Calculated properties

[r2SCAN with spin-orbit coupling] HgAu2S2 (P212121): r²SCAN conduction-band-edge Rashba constant = 0.30 eV Å, uniaxial spin fraction at the CB edge (r2SCAN) = 52 %, overall single-axis fraction of the CBM spin texture (r2SCAN) = 52 %, valence-band-edge valley splitting calculated with r²SCAN = 0.000 meV
[r2SCAN with spin-orbit coupling] BiK3Br3Cl3 (Pc): r²SCAN conduction-band-edge Rashba constant = 0.04 eV Å, valence-band-edge valley splitting calculated with r²SCAN = 0.000 meV